SrPt5Sb (space group P-1), neutral Sr vacancy (18-fold site), 42-atom cell, from the pure elements by HSE06 (remark: doubtful: it includes the strain energy of another functional's geometry) → formation energy 4.28 eV
Ba3 O6 Zr2 (space group I4/mmm, No. 139), neutral O self-interstitial, 33 atoms per supercell, pure elements as reference by r2SCAN (remark: doubtful: two programs disagree under PBEsol) → formation energy -4.11 eV
Sn3Ge3Si8 (space group R3m), neutral Ge vacancy (site 2 of 3), 42-atom cell, from the pure elements by HSE06 (remark: doubtful: it includes the strain energy of another functional's geometry) → formation energy 2.21 eV
Ge7SSe2Te4 (space group Cm), neutral Se-on-Te antisite (site 3 of 4), 42-atom cell, from the pure elements by PBEsol → formation energy -0.25 eV
Ag2 Pd1 Pt5 (space group C2/m, No. 12), neutral Pd antisite on the Ag site, 32 atoms per supercell, pure elements as reference by MACE-MPA-0 (machine-learned potential) → formation energy -0.08 eV
In8 N5 P3 (space group Pm, No. 6), neutral Cu interstitial, 32 atoms per supercell, pure elements as reference by PBEsol → formation energy 0.92 eV
A-site-ordered perovskite CaCu₃Mn₄O₁₂, neutral Ca antisite on the Cu site, 40 atoms per supercell, pure elements as reference by PBEsol (remark: doubtful) → formation energy -4.13 eV
Cu1 Na1 P1 Rb1 (space group P2₁/m, No. 11), neutral Cu vacancy, 32 atoms per supercell, pure elements as reference by HSE06 (remark: doubtful: it includes the strain energy of another functional's geometry) → formation energy 1.75 eV
Ba4 Bi3 O12 Sc1 (space group Im3̄m, No. 229), neutral Sc antisite on the Bi site, 40 atoms per supercell, pure elements as reference by r2SCAN → formation energy -6.95 eV
YPd5Si (space group P4/mmm), neutral Si vacancy, 28-atom cell, from the pure elements by HSE06 (remark: doubtful: it includes the strain energy of another functional's geometry) → formation energy 4.22 eV
Cu1 O6 W1 Zn2 (space group P1, No. 1), neutral Zn vacancy (5-fold site), 30 atoms per supercell, pure elements as reference by AM05 (remark: doubtful: it includes the strain energy of another functional's geometry) → formation energy 3.76 eV
Pt2 S4 Se2 Sn1 (space group P3m1, No. 156), neutral S vacancy (site 4 of 4), 36 atoms per supercell, pure elements as reference by PET-MAD-S 1.6+D3(BJ) (machine-learned potential) → formation energy 2.79 eV
Ge3 Pt4 Si1 Y2 (space group P4̄m2, No. 115), neutral Si antisite on the Pt site (site 2 of 3), 30 atoms per supercell, pure elements as reference by HSE06 (remark: doubtful: it includes the strain energy of another functional's geometry) → formation energy 1.21 eV
Mg1 Pb2 Sn1 Te4 (space group P2/m, No. 10), neutral Mg antisite on the Pb site (site 2 of 2), 32 atoms per supercell, pure elements as reference by r2SCAN+SOC (remark: doubtful: it includes the strain energy of another functional's geometry) → formation energy -0.83 eV
Fe2 Pt3 (space group Fdd2, No. 43), neutral Pt vacancy (site 1 of 2), 30-site supercell, μ_Pt at the Pt-rich limit by r2SCAN → formation energy 1.30 eV
Ga1 N4 Sc3 (space group C2/m, No. 12), neutral N vacancy (next to 2 Ga and 4 Sc), 32 atoms per supercell, pure elements as reference by r2SCAN → formation energy 3.33 eV